Simulation summary

When tetragonal AuMn₂Zn in P4/mmm, #123 (-2.25% uniaxial strain along [001], other dimensions held) is calculated with PBE, the electronic density of states near the Fermi level (within about 0.4 eV) is 0.681 states/eV per atom, the maximum site-projected spin moment is 3.549 μB, the E(ε) − E(0) is 3.530 meV atom⁻¹ and the tension-positive uniaxial stress is -3.135 GPa.
When orthorhombic B₄Mn in Immm, #71 (no spin) is calculated with r2SCAN, the electronic density of states near the Fermi level (within about 0.4 eV) is 0.288 states/eV per atom and the energy relative to the FM-initialized state is 126.4 meV per Mn atom.